compound, symmetry, system, functional, remark, result
Gd2Mo3O12, P-421m, "V substituting for Mo (site 1 of 2), 1 in 6", DFT (PBEsol), -, energy of substitution 1.21 eV
YbCu4Cd, F-43m, "neutral Cd-on-Yb antisite, 24-atom cell, from the pure elements", DFT (r2SCAN), doubtful, E_form 1.37 eV